{"formula": "fluorinated α-Al2O3(0001) with 5.1 terminal F and 5.1 bridging F per nm²", "case": "recoil ejection of F from the surface, T = 0 K, cell area A = 1.37 nm², outward recoil ⊥ surface, F bound to 3 substrate Al atoms, height −2.33 Å relative to the topmost atom", "xc": "r²SCAN molecular dynamics", "remark": "not checked against measurements", "recoil ejection threshold [eV]": 14.5, "threshold recoil energy divided by the unrelaxed removal energy": 1.83}
{"formula": "Si0.5Ge0.5(100)-(2×1) with one H on each dimer atom, then O added at 3.3 per nm²", "case": "recoil ejection of O from the surface, T = 0 K, cell area A = 1.22 nm², outward recoil ⊥ surface, O bound to 2 substrate Si atoms, height −1.36 Å relative to the topmost atom", "xc": "r²SCAN molecular dynamics", "remark": "not checked against measurements", "recoil ejection threshold [eV]": 12.0, "threshold recoil energy divided by the unrelaxed removal energy": 1.40}
{"formula": "GaN(10-10), with one F on each top Ga and one H on each top N", "case": "recoil ejection of H from the surface, kick along the outward normal to the H atom, which has 1 H-N bond to the surface and lies 0.65 Å below the highest atom, 0.99 nm² cell at 0 K", "xc": "r²SCAN molecular dynamics", "remark": "not checked against measurements", "recoil ejection threshold [eV]": 5.33, "threshold recoil energy divided by the unrelaxed removal energy": 1.04}
{"formula": "reconstructed clean m-HfO2(001) surface, subsequently with O exchanged for 2 Cl (0.9 per nm²)", "case": "recoil ejection of Cl from the surface, PKA: outermost Cl with 1 Cl–Hf bond to the surface, direction: outward normal, cell: 1.06 nm², temperature: 0 K", "xc": "r²SCAN molecular dynamics", "remark": "not checked against measurements; the fragment may still share charge with the slab where its flight was stopped", "recoil ejection threshold [eV]": 6.52, "threshold recoil energy divided by the unrelaxed removal energy": 1.16}